Compound  Symmetry  Case  Method  Remark  Result
SnMgSb₂  I4̄2d  gallium at the tin position (Ga_Sn), site fraction 1/10  HSE06  -  calculated highest occupied to lowest unoccupied eigenvalue gap 0.000 eV
Sn₂Sr₃O₇  Cmcm  germanium at the oxygen position (Ge_O) (site 1 of 4), site fraction 1/14  BLYP  -  calculated highest occupied to lowest unoccupied eigenvalue gap 0.140 eV
β-FeSi₂  -  titanium at the iron position (Ti_Fe) (site 2 of 2), site fraction 1/8  r²SCAN+rVV10  -  calculated highest occupied to lowest unoccupied eigenvalue gap 0.076 eV
In4NAs3  P21  -  HSE06  -  calculated highest occupied to lowest unoccupied eigenvalue gap 0.021 eV
MnLi₂TeO₆  C2  neutral interstitial hydrogen (Hᵢ), 30 atoms per supercell  MS1  -  calculated highest occupied to lowest unoccupied eigenvalue gap 0.861 eV
Sn₃TiS₆Se₂  C2  neutral tin-on-selenium antisite defect (Sn_Se), 24 atoms per supercell  HSE06  -  calculated highest occupied to lowest unoccupied eigenvalue gap 0.000 eV
PtRbO₆I  P312  neutral oxygen vacancy (V_O), 27 atoms per supercell  PBEsol  -  calculated highest occupied to lowest unoccupied eigenvalue gap 0.656 eV
InSbSnS  R3m  gallium at the indium position (Ga_In), site fraction 1/8  WC  -  calculated highest occupied to lowest unoccupied eigenvalue gap 0.000 eV
SiO₂  P6₃22  lead at the silicon position (Pb_Si), site fraction 1/12  optB88-vdW  -  calculated highest occupied to lowest unoccupied eigenvalue gap 2.465 eV
BiAgBa  P6₃/mmc  calcium at the barium position (Ca_Ba), site fraction 1/8  HSE06  -  calculated highest occupied to lowest unoccupied eigenvalue gap 0.000 eV
zinc-blende InAs  -  platinum at the indium position (Pt_In), site fraction 1/16  TPSSh  doubtful: a hybrid seldom loses a moment, so this one has probably kept a false state from its start  calculated highest occupied to lowest unoccupied eigenvalue gap 0.000 eV; total spin magnetic moment of the cell 0.002 Bohr magnetons; maximum site-projected spin moment 0.002 Bohr magnetons
SnGe5  P63mc  -  HSE12  -  calculated highest occupied to lowest unoccupied eigenvalue gap 0.049 eV
Sn₂Sr  P3̄m1  lead at the tin position (Pb_Sn), site fraction 1/18  HSE06  -  calculated highest occupied to lowest unoccupied eigenvalue gap 0.000 eV
AgIn3As2Se2  P-4m2  Te substituting for As, 1 in 8  rev-vdW-DF2  -  calculated highest occupied to lowest unoccupied eigenvalue gap 0.000 eV
Nb₄Ta₃N₇  P3m1  bismuth at the niobium position (Bi_Nb) (site 2 of 4), doped with 25% bismuth  vdW-DF3-opt1  -  calculated highest occupied to lowest unoccupied eigenvalue gap 0.000 eV
SnSi₉  I4̄  neutral tin vacancy (V_Sn), 40 atoms per supercell  r²SCAN  -  calculated highest occupied to lowest unoccupied eigenvalue gap 0.000 eV
Nb₇TaAs₃P₅  C2  neutral arsenic vacancy (V_As) (next to 4 Nb and 2 Ta), 32 atoms per supercell  PBEsol  -  calculated highest occupied to lowest unoccupied eigenvalue gap 0.000 eV
B₆P₂AsSb₃  P3m1  neutral native antimony interstitial (Sbᵢ), 48 atoms per supercell  HSE06  -  calculated highest occupied to lowest unoccupied eigenvalue gap 0.000 eV
Al₂Ru₃La₅  I2₁3  -  r²SCAN+rVV10  -  calculated highest occupied to lowest unoccupied eigenvalue gap 0.000 eV
MoCs₂OCl₅  I4mm  fluorine at the oxygen position (F_O), site fraction 1/4  PBEsol  -  calculated highest occupied to lowest unoccupied eigenvalue gap 0.000 eV
Ti₃PbO₇  P2₁/m  gold at the lead position (Au_Pb), site fraction 1/4  HSE12s  -  calculated highest occupied to lowest unoccupied eigenvalue gap 2.067 eV; total spin magnetic moment of the cell 1 Bohr magnetons; maximum site-projected spin moment 0.605 Bohr magnetons
BiZn₂ScO₆  R3  copper at the zinc position (Cu_Zn) (site 2 of 2), site fraction 1/8  HSE06  -  calculated highest occupied to lowest unoccupied eigenvalue gap 2.205 eV; total spin magnetic moment of the cell 1 Bohr magnetons; maximum site-projected spin moment 0.792 Bohr magnetons
Ca2MnTaO6  P21/m  -  PBEsol  -  calculated highest occupied to lowest unoccupied eigenvalue gap 0.000 eV
IrRuTaMg  F4̄3m  neutral tantalum-on-ruthenium antisite defect (Ta_Ru), 32 atoms per supercell  r²SCAN+D3(BJ)  doubtful: the moment doesn't fit the electron count, so bands are partly filled on this k-mesh  calculated highest occupied to lowest unoccupied eigenvalue gap 0.000 eV
HgTe  F4̄3m  nickel at the mercury position (Ni_Hg), site fraction 1/16  r²SCAN  -  calculated highest occupied to lowest unoccupied eigenvalue gap 0.000 eV
SnPt2S2Se4  P3m1  neutral S-on-Pt antisite (next to 6 Se), 36-atom cell  LDA  -  calculated highest occupied to lowest unoccupied eigenvalue gap 0.018 eV
PbO  I4/m  copper at the lead position (Cu_Pb), site fraction 1/12  HSE06  -  calculated highest occupied to lowest unoccupied eigenvalue gap 2.059 eV; total spin magnetic moment of the cell 1 Bohr magnetons; maximum site-projected spin moment 0.708 Bohr magnetons
paraguanajuatite (Bi₂Se₃)  -  chlorine at the selenium position (Cl_Se) (6-fold site), site fraction 1/21  rVV10  -  calculated highest occupied to lowest unoccupied eigenvalue gap 0.000 eV
In₃BiTe₆  -  neutral indium vacancy (V_In) (5-fold site) in a sheet, 40 atoms per supercell  LDA  -  calculated highest occupied to lowest unoccupied eigenvalue gap 0.000 eV
cubic Cu₃N  -  mercury at the copper position (Hg_Cu), site fraction 1/24  HSE06  -  calculated highest occupied to lowest unoccupied eigenvalue gap 0.000 eV
CoMgF₄  Cmmm  subjected to +1% equibiaxial strain parallel to (001), a {001} plane of the underlying tetragonal lattice  GW (G0W0 from HSE06)  -  calculated highest occupied to lowest unoccupied eigenvalue gap 7.385 eV
TiS3  P21/m  I substituting for S (site 1 of 3), 16.7% I  HSE06+D3(BJ)  -  calculated highest occupied to lowest unoccupied eigenvalue gap 0.000 eV